Computed values

Compound & Space group & Case & Method & Result \\
\hline
Au1 Cr2 Mn1 N1 & No. 25 & - & r2SCAN meta-GGA & Cr-site μ$_{spin}$ magnitude (incl. SOC) 2.59 μ_B; Mn-site μ$_{spin}$ magnitude (incl. SOC) 3.36 μ_B \\
Cu1 Ga4 Pt1 Y2 & No. 38 & - & r2SCAN meta-GGA & mean interband ε″ (800–2500 nm) 29 \\
Cr1 Hf1 Mo1 & No. 74 & - & r2SCAN meta-GGA & magnetic moment per atom 0.00 μB/atom \\
CsCuPS3 & P21/c & - & r2SCAN+rVV10 & E$_{hull}$ 0.0 meV/atom; energy of cohesion 3.73 eV per atom; mass density 3.58 g/cm3 \\
Ir1 La6 Ru1 & No. 148 & - & r2SCAN meta-GGA & volume-normalized absorption cross section of a small nanosphere in water (400–700 nm) 19 μm²/μm³; volume-normalized absorption cross section of a small nanosphere in water (700–1350 nm) 5.2 μm²/μm³ \\
Pd2 Rh1 Te6 & No. 12 & - & r2SCAN+rVV10 & ρ × λ (worst axis) 73.7 ×10⁻¹⁶ Ω m² \\
La2RhPdP2O2 & P-4m2 & - & r2SCAN meta-GGA & minimum Pd–P interatomic distance 2.37 angstrom; minimum Rh–P interatomic distance 2.37 angstrom; minimum La–O interatomic distance 2.38 angstrom \\
Na4 O8 Sc3 Tc1 & No. 166 & - & r2SCAN meta-GGA & formation energy per atom -2.70 eV per atom \\
Cd1 K1 Li1 O2 & No. 12 & - & r2SCAN meta-GGA & conduction-band density-of-states effective mass 0.42 m_e; electron effective density of states (Nc) at 300 K 6.8e+18 cm⁻³; ΔE to next CB 1.99 eV; m$_{h}$* 2.4 m_e; density of states effective mass of holes 3.5 m_e; valence-band effective DOS at 300 K 1.7e+20 cm⁻³ \\
As3 Ba2 Pt1 & No. 69 & - & r2SCAN+rVV10 & ω$_{p}$ 2.77 eV; v$_{F}$,rms 4.21 ×10⁵ m/s; ρλ 30.4 ×10⁻¹⁶ Ω m²; ħω_p,min 1.39 eV; largest principal value of ω$_{p}$ 3.82 eV; ρ$_{0λ}$ along the best axis 18.5 ×10⁻¹⁶ Ω m² \\
Gd2Zn17 & P63/mmc & 155Gd Mössbauer spectrum & r2SCAN meta-GGA & average isomer shift relative to the SmPd$_{3}$ source 0.60 mm/s \\
Bi1 In2 S6 Sc1 & No. 11 & - & r2SCAN+rVV10 & ratio of bulk to shear moduli (K/G) 1.99; compressional wave velocity 3.69 km/s; S-wave velocity V$_{S}$ 2.03 km/s; v$_{m}$ 2.26 km/s; Debye temperature 231 K; theoretical minimum κ$_{L}$ 0.51 W/(m·K) \\
Co1 Cu1 Ni1 Se4 & No. 74 & - & r2SCAN meta-GGA & Cu 3d projected DOS at the Fermi level (states/eV per Cu atom) 0.23; Ni 3d projected DOS at the Fermi level (states/eV per Ni atom) 0.39; Co 3d projected DOS at the Fermi level (states/eV per Co atom) 0.23; Se 4p projected DOS at the Fermi level (states/eV per Se atom) 0.38 \\
K1 O8 P2 W1 & No. 14 & - & r2SCAN+U shifted to the HSE06 gap & direct absorption onset at α = 1 μm⁻¹ 5.11 eV; theoretical E$_{onset}$ − E$_{g}$ 2.20 eV; direct absorption onset at α = 10 μm⁻¹ 5.38 eV; α$_{direct}$ at λ = 589 nm 0.00 per μm; ideal solar cell efficiency η (thickness L = 0.5 μm, direct absorption) 1.2 % \\
C1 Ti2 Tl1 & No. 194 & - & r2SCAN meta-GGA & number of electrons in occupied 3d states per Ti atom 2.8; occupied Ti 3d band centre relative to E$_{F}$ -2.23 eV; number of electrons in occupied 6s states per Tl atom 1.3; occupied Tl 6s band centre relative to E$_{F}$ -6.54 eV; number of electrons in occupied 6p states per Tl atom 2.2; number of electrons in occupied 2p states per C atom 3.4 \\
CsSn2VF8 & P-1 & - & r2SCAN+U & formation energy per atom -2.77 eV per atom \\
C$_{18}$H$_{13}$BF$_{2}$N$_{2}$O$_{3}$ & No. 2 & - & r2SCAN meta-GGA & r²SCAN bandgap excluding SOC 1.57 eV \\
Ba8 In2 Pt1 & No. 12 & - & r2SCAN meta-GGA & number of electrons in occupied 5p states per Ba atom 6.0; occupied Ba 5p band centre relative to E$_{F}$ -14.54 eV; number of electrons in occupied 5d states per Pt atom 9.5; occupied Pt 5d band centre relative to E$_{F}$ -3.17 eV; number of electrons in occupied 5s states per In atom 1.7; occupied In 5s band centre relative to E$_{F}$ -5.01 eV \\
As1 Ir1 Te1 & No. 14 & - & HSE06 hybrid DFT & theoretical E$_{g}$ 0.74 eV \\
Cd1 Cl1 F1 & No. 166 & - & r2SCAN with spin–orbit coupling & valence-band spin splitting 0.00 meV; valence-band spin-splitting coefficient α 0.00 eV Å; SOC-induced conduction-band spin splitting 0.00 meV; conduction-band spin-splitting coefficient α 0.00 eV Å \\
C$_{2}$H$_{6}$CsNO$_{4}$S$_{2}$ & No. 14 & - & r2SCAN+rVV10 & formation energy per atom -0.74 eV per atom \\
Al1 Ga1 Mg1 & No. 62 & - & r2SCAN meta-GGA & CIE L* 88; color coordinate a* -4; CIE b* -3; chroma C* 5 \\
K2PbNpSe4 & P2/m & - & r2SCAN+rVV10 shifted to the HSE06 gap & refractive index at 589 nm for light polarized nearly perpendicular to the ab plane 2.49; refractive index for 589 nm light polarised parallel to the b-axis 2.75; real part of the refractive index at 589 nm with the electric field 9° off the a axis 3.02 \\
La1 Mn1 O6 Sr1 Ti1 & No. 1 & - & r2SCAN+U & ratio of bulk to shear moduli (K/G) 2.12; compressional wave velocity 6.74 km/s; S-wave velocity V$_{S}$ 3.63 km/s; v$_{m}$ 4.05 km/s; Debye temperature 525 K; theoretical minimum κ$_{L}$ 1.5 W/(m·K) \\
Al1 Fr1 O2 & No. 227 & - & r2SCAN meta-GGA & E$_{hull}$ 0.0 meV/atom; mass density 6.80 g/cm3; formation energy per atom including spin-orbit coupling -2.698 eV per atom \\
Mo1 O8 Rb1 W2 & No. 164 & - & HSE06 hybrid DFT & theoretical minimum direct band gap 2.93 eV \\
Cu2 P2 Rb1 S6 & No. 2 & - & r2SCAN+rVV10 shifted to the HSE06 gap & static index of refraction (electronic only) 3.22; clamped-ion dielectric permittivity ε(∞) 10.4; 589 nm refractive index 2.03; Δn (long-wavelength limit) 1.354; birefringence value (Δn) at λ = 589 nm 0.224; direct absorption onset at α = 1 μm⁻¹ 0.61 eV \\
Ca2 La1 O6 U1 & No. 7 & - & HSE06 hybrid DFT & theoretical minimum direct band gap 3.99 eV \\
C$_{8}$H$_{11}$ClCuN$_{2}$O$_{3}$S & No. 2 & - & r2SCAN+rVV10 & m$_{e}$* 29.00 m_e \\
Zr3Ni & Cmcm & - & r2SCAN meta-GGA & spectral extent of optical hyperbolicity 0.00 eV; mean interband ε″ (800–2500 nm) 51 \\
Cs3Ce2AcTe6 & C2/m & - & r2SCAN+rVV10 & V$_{zz}$ at the Ac nucleus 7.22 ×10²¹ V/m²; asymmetry parameter η of the Ac EFG tensor 0.06 \\
Cu1 Mn2 S2 Se2 & No. 216 & - & r2SCAN meta-GGA & 11 component of the elastic stiffness tensor in Voigt notation 104 GPa; 12 component of the elastic stiffness tensor in Voigt notation 65.4 GPa; 44 component of the elastic stiffness tensor in Voigt notation 38.2 GPa \\